First-principles data

## AgSb [P63/mmc]
DFT-r2SCAN results
crystallographic density Dx: 8.03 g/cm³
decomposition energy (negative if stable): 126 meV per atom
cohesive energy (E_coh): 2.58 eV/atom
density of states at the Fermi energy: 0.44 per eV per atom

## AsPdZn [P-62m, #189]
DFT-r2SCAN results
crystallographic density Dx: 8.23 g/cm³
decomposition energy (negative if stable): 335 meV per atom
cohesive energy (E_coh): 2.92 eV/atom
density of states at the Fermi energy: 0.40 per eV per atom

## Cs2TlScF6 [I4/m]
DFT-r2SCAN results
crystallographic density Dx: 5.09 g/cm³
decomposition energy (negative if stable): -5 meV per atom
cohesive energy (E_coh): 4.62 eV/atom

## CrLaN2 [P4/nmm, #129]
DFT-r2SCAN results
crystallographic density Dx: 6.69 g/cm³
cohesive energy (E_coh): 5.38 eV/atom
density of states at the Fermi energy: 0.495 per eV per atom

## Na2Fe2O5 [P4/nmm]
DFT-r2SCAN results
crystallographic density Dx: 3.54 g/cm³
decomposition energy (negative if stable): 91 meV per atom
cohesive energy (E_coh): 4.40 eV/atom

## La12Ni5Sn2 [Imm2, #44]
DFT-r2SCAN results
crystallographic density Dx: 6.55 g/cm³
decomposition energy (negative if stable): 49 meV per atom
cohesive energy (E_coh): 4.40 eV/atom
density of states at the Fermi energy: 0.93 per eV per atom

## Br2GdO4Re [Cmcm, #63]
r²SCAN+rVV10 results
crystallographic density Dx: 4.29 g/cm³
decomposition energy (negative if stable): 119 meV per atom
cohesive energy (E_coh): 5.36 eV/atom

## CrF6Ni [R-3, #148]
r²SCAN+U+rVV10 results
crystallographic density Dx: 4.15 g/cm³
decomposition energy (negative if stable): -34 meV per atom

## Al3Cu10Hf3 [Pm-3m, #221]
DFT-r2SCAN results
crystallographic density Dx: 9.31 g/cm³
cohesive energy (E_coh): 4.50 eV/atom
density of states at the Fermi energy: 0.469 per eV per atom

## CrK2O3 [Cmc21, #36]
DFT-r2SCAN results
crystallographic density Dx: 2.72 g/cm³
decomposition energy (negative if stable): 53 meV per atom
cohesive energy (E_coh): 4.31 eV/atom

## Br6CuRhTl2 [R-3, #148]
r²SCAN+rVV10 results
crystallographic density Dx: 6.71 g/cm³
decomposition energy (negative if stable): 40 meV per atom
cohesive energy (E_coh): 2.98 eV/atom

## tetragonal strontium carbide
DFT-PBE results
crystallographic density Dx: 3.20 g/cm³
cohesive energy (E_coh): 5.76 eV/atom
experimental value: density 3.2 g/cm³ (tetragonal)